Computed values

Crystal	Case	Functional	Remark	Result
Te solute atom at the [001] symmetric tilt Σ5 (310) grain boundary in face-centred cubic Cu	solute replacing Cu at 2.7 Å from the GB plane, coverage of 1 atom per 0.81 nm²	r2SCAN	this method missed its lab check	energy change on moving the solute from a substitutional site in bulk Cu to the segregation site -0.31 eV
Zr at the Cu(111)/TaN(0001) coincidence interface with N-terminated WC-type TaN	Γ = 1/0.66 atoms/nm², 4:3 interface supercell, twisted by 30°, TaN lattice strained -0.6% and -0.6%	PBEsol	not checked against measurements; an idealized interface, with no sites tried inside the TaN; the two sides sheared, so it depends on the coverage	energy change on moving the solute from a substitutional site in bulk Cu to the most stable segregation site -3.01 eV